First-principles data

ruthenium metal (No. 194), random distribution of V on the Ru sublattice, N_defects/N_sites = 12.0/100 / PBEsol / typical distance from V to the nearest V 2.72 Å / typical distance from V to the nearest Ru 2.57 Å / typical distance from Ru to the nearest Ru 2.61 Å
amorphous In-Ga oxide (In:Ga = 1:1), O atom (neighbours Ga at 1.86 Å (which has 4 O), Ga at 1.93 Å (4 O), In at 2.15 Å (5 O); 2.95 Å from the defect) at an O vacancy with one H 3.2 Å away (charge 0; as H on metal; the missing O was bonded to 1 In and 2 Ga; the metals nearest to the vacant site are In at 1.6 Å, Ga at 2.0 Å, Ga at 2.7 Å, Ga at 3.5 Å and In at 3.7 Å) / LAK on r2SCAN geometries (remark: a learned potential made the glass; this form is never the stable one in HSE06) / net s spin on the atom (in its PAW sphere) 0.005 electrons / net p spin on the atom (in its PAW sphere) 0.059 electrons
cyclo-CCH₂CHCHCCHCHCH adsorbed on Rh(100) / optB88-vdW//rev-vdW-DF2 (remark: the same calculation in rev-vdW-DF2 missed its lab check) / formation energy (against CH4(g) and H2(g)) 7.12 eV
germanium (100)-(2×1) surface, dimer dangling bonds each saturated by one H, reaction Ge-H* + TiCl4 → Ge-Cl* + TiHCl3 (ligand's swap with surface hydrogen), surface cell area 1.28 nm² / transition-state theory on HSE06-D3(BJ)//r2SCAN+rVV10 with a ωB97M-V cluster correction (remark: not checked against measurements; the products lie above the transition state) / log10 of the rate constant of crossing the barrier in s⁻¹ (from the adsorbed state, 300 °C) 2.2 / log10 of the rate constant of crossing the barrier in s⁻¹ (from the adsorbed state, 400 °C) 3.7
gaseous WFCl3, name: trichlorofluorotungsten / G0W0@ωB97X-D3(BJ)//ωB97X-D3(BJ) (remark: not checked against measurements) / binding energy of occupied level 13 (counted from the highest, with levels of like energy grouped) 25.5 eV / binding energy of occupied level 14 (counted from the highest, with levels of like energy grouped) 36.7 eV
1L MoS₂ covered by amorphous Al₂O₃, S atom (bonded to 3 Mo at 2.36 to 2.37 Å; 3.2 Å from the defect's centre; 1.5 Å into the monolayer MoS2 from the other interface) at an S vacancy (charge -1; spin moment 1 μB; 1.6 Å into the monolayer MoS2 from the interface) in a stack / PBEsol ΔSCF on HSE06+D3(BJ) geometries (remark: atoms' shifts narrowly missed their lab check; one small model of the interface; the mean of any spin-split line) / core-level S 2p binding-energy shift (relative to the same atom without the defect) -0.55 eV
Co-decorated Σ9 (221)[1-10] symmetric tilt grain boundary in fcc Ir, GB solute coverage = 1.13 atoms nm⁻² / PBEsol (remark: the same calculation in r2SCAN missed its lab check) / segregation energy from its most stable site in bulk Ir (negative if bound) (most stable site) -0.04 eV
hafnium diboride (No. 191), Fe diffusion via vacancies, Hf-site substitutional–vacancy pair, vacancy also on the Hf site / r2SCAN / Bader charge of Fe (in the lowest state) 0.89 e / magnetic moment of Fe (in the lowest state) 3.13 μB / relaxation volume (in the lowest state) -6.7 Å³ / shortest Fe-B distance (in the lowest state) 2.46 Å / shortest Fe-Hf distance (in the lowest state) 3.11 Å
bare MgO(100), one impact of a neutral 35 eV Ar atom, incident along the normal, aimed at a point 0.1 Å from the highest atom, which is O, on a line that passes 0.09 Å from O at the top and 0.10 Å from Mg 2.1 Å below the top, slab at 0 K, depths below the host's highest atom, negative above it / r2SCAN molecular dynamics (remark: the total energy wasn't well conserved; one trajectory, not a mean) / kinetic energy of the projectile (at 48.2 fs) 0.54 eV / kinetic energy of the projectile (at 78.8 fs) 1.32 eV / kinetic energy of the projectile (at 99.1 fs) 2.49 eV / kinetic energy of the projectile (at 116.6 fs) 4.32 eV / kinetic energy of the projectile (at 142.9 fs) 5.38 eV / kinetic energy of the projectile (at 155.7 fs) 5.38 eV
third transition state in the aqueous cleavage of the Sn-O bond of Sn(OH)3-OSi(OH)3 (a cluster model of a silicate of Sn) by HF2⁻, 3 further explicit waters, etchant at 1 mol/L, a path on which the metal first binds the new group; at this point: Sn-O breaks / ωB97M-V/SMD//B3LYP-D4 / Sn-O Wiberg bond order (bond to the leaving group) 0.06 / intrinsic atomic orbital charge on the central Sn 2.02 e / intrinsic atomic orbital charge on the leaving O -0.91 e
europium-doped HfO₂ in the polar Pca2_1 phase, Eu on 18.8% of cation sites with compensating V_O on 4.69% of O sites, 0 GPa, Hf₂₆Eu₆O₆₁ quasirandom supercell, single configuration, single domain, 1-axis on the long axis, 3-axis on the polarization vector as defined from cubic fluorite / LDA (remark: not checked against measurements; the polar phase is strongly distorted; a more distorted form of the stress-free polar phase is lower; functionals disagree widely) / piezoelectric constant d33 -4.5 pm/V / piezoelectric constant d33,f of a clamped film (along c) -3.76 pm/V
clean Si(001)-2×1, gain peak (mostly the antisymmetric C-H stretch of CH3 bonded to Ge) in the infrared difference spectrum (after less before, reacting groups only, field normal to the surface, 20 cm-1 line width) of the step GeH3CH3(g) → GeH2CH3* + H* (at the two atoms of one dimer (bare Si and bare Si)), 2.4 nm² cell / r2SCAN+rVV10 (remark: the product may have lower forms) / harmonic wavenumber 3119 cm-1
post-reaction complex of the ligand exchange TiHF₃ + SiH₄ → TiH₂F₂ + SiH₃F in the gas phase, singlet state / ωB97X-D3(BJ) / entropy at 298 K and 1 bar relative to the separated reactants -123.2 J/(mol K) / total Hirshfeld charge on the first reactant's atoms -0.16 e
a-GaZnO (Ga:Zn = 1:5), Zn atom (bonded to 4 O; 3.83 Å from the defect) at interstitial H (charge -1; as H on metal; nearest metals Zn at 1.7 Å, Zn at 1.8 Å, Zn at 2.8 Å, Zn at 3.3 Å and Zn at 3.4 Å) / LAK on r2SCAN geometries (remark: such values missed their lab check; a learned potential made the glass; usually not the lowest form at this charge; the sign means little, as η is near 1) / quadrupole coupling C_Q of ⁶⁷Zn 25.9 MHz
LiNbO3-type lithium metatantalate, Pd on the Ta site / DD-RSH-CAM (remark: a charge may not be stable) / zero phonon line (hole capture at charge -2) 3.51 eV / relaxation energy (hole capture at charge -2) 1.28 eV / mean phonon energy (hole capture at charge -2) 81 meV / lower bound on the Huang Rhys factor (hole capture at charge -2) 15.7 / classical barrier to nonradiative capture (hole capture at charge -2) 0.97 eV / emission peak if radiative (hole capture at charge -2) 2.23 eV
Ga-on-Si substitution near the Si₃N₄/polar Al₀.₂₅Ga₀.₇₅N interfaces, 2.8 Å into the amorphous Si3N4 from interface 2, the N face, (000-1), of Al0.25Ga0.75N against Si3N4, at a site bonded to 4 N, Fermi level at the VBM of Al0.25Ga0.75N, against α-Ga and Si / HISS (remark: one site in one model; a hybrid's energy for a metal is a doubtful reference; not checked against measurements) / formation energy (charge -2) 7.93 eV